1. first transition state in the aqueous cleavage of the Si-O bond of SiF3-OSi(OSiH3)3 (a cluster model of SiO2) by acid hydrolysis with H3O⁺, 3 further explicit waters, etchant at 1 mol/L, associative path; at this point: Si-O forms: ωB97M-V/SMD//B3LYP-D4 Wiberg bond order between the central Si and the leaving O 0.73, intrinsic atomic orbital (IAO) charge on the Si center 2.09 e, IAO charge q(O) of the leaving atom -1.01 e, Si-O WBO (bond being formed) 0.22
2. the third transition state in the aqueous cleavage of the Si-O bond of Si(OH)3-OSi(OH)3 (a cluster model of SiO2) by water (helped by acetic acid), 3 further explicit waters, etchant at 1 mol/L, associative path; at this point: Si-O breaks: ωB97M-V/SMD//B3LYP-D4 Wiberg bond order between the central Si and the leaving O 0.21, intrinsic atomic orbital (IAO) charge on the Si center 1.91 e, IAO charge q(O) of the leaving atom -0.86 e
3. second intermediate in the aqueous cleavage of the Si-O bond of Si(CH3)(OH)2-OSi(OH)3 (a cluster model of a low-k organosilicate) by HF2⁻, 3 further explicit waters, etchant at 1 mol/L, associative path; at this point: adduct: ωB97M-V/SMD//B3LYP-D4 Wiberg bond order between the central Si and the leaving O 0.32, intrinsic atomic orbital (IAO) charge on the Si center 1.84 e, IAO charge q(O) of the leaving atom -0.88 e, Wiberg bond index of the newly formed Si–F bond 0.51
4. third transition state in the aqueous cleavage of the Si-O bond of Si(CH3)(OH)2-OSiH3 (a cluster model of a low-k organosilicate) by HF with acetic acid, 3 further explicit waters, etchant at 1 mol/L, its parts already together, associative path; at this point: Si-O breaks and 2 H transfers: ωB97M-V/SMD//B3LYP-D4 Wiberg bond order between the central Si and the leaving O 0.35, intrinsic atomic orbital (IAO) charge on the Si center 1.85 e, IAO charge q(O) of the leaving atom -0.86 e
5. first transition state in the aqueous cleavage of the Si-O bond of Si(OH)2F-OSiH3 (a cluster model of SiO2) by acid hydrolysis with H3O⁺, 2 further explicit waters, etchant at 1 mol/L, associative path; at this point: Si-O forms and H transfer: ωB97M-V/SMD//B3LYP-D4 Wiberg bond order between the central Si and the leaving O 0.54, intrinsic atomic orbital (IAO) charge on the Si center 1.94 e, IAO charge q(O) of the leaving atom -0.94 e, Si-O WBO (bond being formed) 0.31
6. first intermediate in the aqueous cleavage of the Si-O bond of Si(OSiH3)2F-OSiH3 (a cluster model of SiO2) by H2O2 (keeping its O-O bond), 3 further explicit waters, etchant at 1 mol/L, associative path; at this point: adduct: ωB97M-V/SMD//B3LYP-D4 Wiberg bond order between the central Si and the leaving O 0.69, intrinsic atomic orbital (IAO) charge on the Si center 1.89 e, IAO charge q(O) of the leaving atom -1.01 e
7. first transition state in the aqueous cleavage of the Si-O bond of Si(OH)2-O in the ring Si(OH)2O(Si(OH)2O)2 (a cluster model of strained SiO2) by H3PO4, 3 further explicit waters, etchant at 1 mol/L, associative path; at this point: Si-O forms and H transfer: ωB97M-V/SMD//B3LYP-D4 Wiberg bond order between the central Si and the leaving O 0.67, intrinsic atomic orbital (IAO) charge on the Si center 1.90 e, IAO charge q(O) of the leaving atom -1.02 e, Si-O WBO (bond being formed) 0.28
8. second intermediate in the aqueous cleavage of the Si-O bond of SiF3-OSiH3 (a cluster model of SiO2) by HF with acetic acid, 3 further explicit waters, etchant at 1 mol/L, its parts already together, associative path; at this point: adduct: ωB97M-V/SMD//B3LYP-D4 Wiberg bond order between the central Si and the leaving O 0.40, intrinsic atomic orbital (IAO) charge on the Si center 1.99 e, IAO charge q(O) of the leaving atom -0.84 e
9. third transition state in the aqueous cleavage of the Si-O bond of Si((CH2)3NH2)(OH)2-OSiH3 (a cluster model of a low-k film or a silane's monolayer) by HF with H3O⁺, 3 further explicit waters, etchant at 1 mol/L, its parts already together, associative path; at this point: Si-O breaks: ωB97M-V/SMD//B3LYP-D4 Wiberg bond order between the central Si and the leaving O 0.18, intrinsic atomic orbital (IAO) charge on the Si center 1.84 e, IAO charge q(O) of the leaving atom -0.88 e
10. fourth transition state in the aqueous cleavage of the Si-O bond of Si(OH)F2-OSiH3 (a cluster model of SiO2) by NH3, 3 further explicit waters, etchant at 1 mol/L, associative path; at this point: Si-O breaks: ωB97M-V/SMD//B3LYP-D4 Wiberg bond order between the central Si and the leaving O 0.09, intrinsic atomic orbital (IAO) charge on the Si center 1.94 e, IAO charge q(O) of the leaving atom -0.90 e
11. the second transition state in the aqueous cleavage of the Si-O bond of Si(SiH3)3-OH (a cluster model of silicon) by HF2⁻, 3 further explicit waters, etchant at 1 mol/L, associative path; at this point: Si-O breaks and H transfer: ωB97M-V/SMD//B3LYP-D4 Wiberg bond order between the central Si and the leaving O 0.36, intrinsic atomic orbital (IAO) charge on the Si center 0.54 e, IAO charge q(O) of the leaving atom -0.78 e
12. aqueous Si(CH=CH2)(OH)2-OSiH3, before any attack on the bond shown by the dash: ωB97M-V/SMD//B3LYP-D4 Wiberg bond order between the central Si and the leaving O 0.72, intrinsic atomic orbital (IAO) charge on the Si center 1.85 e, IAO charge q(O) of the leaving atom -1.02 e, energy of the highest occupied molecular orbital -10.318 eV, E_LUMO (possibly a diffuse state) 0.797 eV
13. the second transition state in the aqueous cleavage of the Si-O bond of Si(OSiH3)F2-OSiH3 (a cluster model of SiO2) by HO2⁻ (keeping its O-O bond), 3 further explicit waters, etchant at 1 mol/L, associative path; at this point: Si-O forms: ωB97M-V/SMD//B3LYP-D4 Wiberg bond order between the central Si and the leaving O 0.58, intrinsic atomic orbital (IAO) charge on the Si center 1.92 e, IAO charge q(O) of the leaving atom -1.00 e, Si-O WBO (bond being formed) 0.10
14. second transition state in the aqueous cleavage of the Si-O bond of Si(OCH3)2(CH2OC(O)(CH2CH2CH3))-OCH3 by OH⁻, 3 further explicit waters, etchant at 1 mol/L, associative path; at this point: Si-O breaks and H transfer: ωB97M-V/SMD//B3LYP-D4 Wiberg bond order between the central Si and the leaving O 0.15, intrinsic atomic orbital (IAO) charge on the Si center 1.76 e, IAO charge q(O) of the leaving atom -0.73 e
15. second transition state in the aqueous cleavage of the Si-O bond of SiF2-O in the ring SiF2O(SiH2O)3 (a cluster model of SiO2) by water (helped by H3PO4), 3 further explicit waters, etchant at 1 mol/L, associative path; at this point: 2 H transfers: ωB97M-V/SMD//B3LYP-D4 Wiberg bond order between the central Si and the leaving O 0.62, intrinsic atomic orbital (IAO) charge on the Si center 1.96 e, IAO charge q(O) of the leaving atom -0.99 e
16. the first transition state in the aqueous cleavage of the Si-O bond of Si(OH)3-OSiH3 (a cluster model of SiO2) by HF2⁻, no further explicit waters, etchant at 1 mol/L, associative path; at this point: Si-F forms: ωB97M-V/SMD//B3LYP-D4 Wiberg bond order between the central Si and the leaving O 0.64, intrinsic atomic orbital (IAO) charge on the Si center 1.91 e, IAO charge q(O) of the leaving atom -1.04 e, Si-F WBO (bond being formed) 0.21
17. second intermediate in the aqueous cleavage of the Si-O bond of Si(OSiH3)2(CH3)-OSiH3 (a cluster model of a low-k organosilicate) by HF with H3PO4, 3 further explicit waters, etchant at 1 mol/L, its parts already together, associative path; at this point: adduct: ωB97M-V/SMD//B3LYP-D4 Wiberg bond order between the central Si and the leaving O 0.29, intrinsic atomic orbital (IAO) charge on the Si center 1.82 e, IAO charge q(O) of the leaving atom -0.84 e, Wiberg bond index of the newly formed Si–F bond 0.51
18. the second transition state in the aqueous cleavage of the Si-O bond of Si(CH3)(OH)2-OSiH3 (a cluster model of a low-k organosilicate) by OH⁻, 3 further explicit waters, etchant at 1 mol/L, associative path; at this point: Si-O breaks: ωB97M-V/SMD//B3LYP-D4 Wiberg bond order between the central Si and the leaving O 0.24, intrinsic atomic orbital (IAO) charge on the Si center 1.78 e, IAO charge q(O) of the leaving atom -1.06 e
19. third transition state in the aqueous cleavage of the Si-O bond of Si(OH)F2-OH by HF with H3O⁺, 3 further explicit waters, etchant at 1 mol/L, its parts already together, associative path; at this point: Si-O breaks: ωB97M-V/SMD//B3LYP-D4 Wiberg bond order between the central Si and the leaving O 0.17, intrinsic atomic orbital (IAO) charge on the Si center 2.08 e, IAO charge q(O) of the leaving atom -0.74 e
20. TS1 for Si-O hydrolysis of Si(OH)3-OSiH3 (SiO2 cluster model) in water, 2 further explicit waters, in pure water, associative path; at this point: Si-O forms: ωB97M-V/SMD//B3LYP-D4 Wiberg bond order between the central Si and the leaving O 0.64, intrinsic atomic orbital (IAO) charge on the Si center 1.90 e, IAO charge q(O) of the leaving atom -1.04 e, Si-O WBO (bond being formed) 0.23
21. the second transition state in the aqueous cleavage of the Si-O bond of Si(OH)2F-OSi(OH)3 (a cluster model of SiO2) by water (helped by ethylenediamine), 3 further explicit waters, etchant at 1 mol/L, associative path; at this point: Si-O breaks and H transfer: ωB97M-V/SMD//B3LYP-D4 Wiberg bond order between the central Si and the leaving O 0.24, intrinsic atomic orbital (IAO) charge on the Si center 1.92 e, IAO charge q(O) of the leaving atom -1.04 e
22. second transition state in the aqueous cleavage of the Si-O bond of Si(CH2SiH3)(OH)2-OSiH3 (a cluster model of a low-k film or a silane's monolayer) by H3PO4, 3 further explicit waters, etchant at 1 mol/L, associative path; at this point: H transfer: ωB97M-V/SMD//B3LYP-D4 Wiberg bond order between the central Si and the leaving O 0.58, intrinsic atomic orbital (IAO) charge on the Si center 1.79 e, IAO charge q(O) of the leaving atom -1.04 e
23. third transition state in the aqueous cleavage of the Si-O bond of SiF3-OGe(OH)3 (a cluster model of SiGe's oxide) by HF with H3O⁺, 3 further explicit waters, etchant at 1 mol/L, its parts already together, associative path; at this point: H transfer: ωB97M-V/SMD//B3LYP-D4 Wiberg bond order between the central Si and the leaving O 0.47, intrinsic atomic orbital (IAO) charge on the Si center 2.00 e, IAO charge q(O) of the leaving atom -0.86 e
24. intermediate in the aqueous cleavage of the Si-O bond of Si(OH)F2-OSiH3 (a cluster model of SiO2) by water (helped by ethylenediamine), 3 further explicit waters, etchant at 1 mol/L, associative path; at this point: adduct: ωB97M-V/SMD//B3LYP-D4 Wiberg bond order between the central Si and the leaving O 0.65, intrinsic atomic orbital (IAO) charge on the Si center 1.90 e, IAO charge q(O) of the leaving atom -1.03 e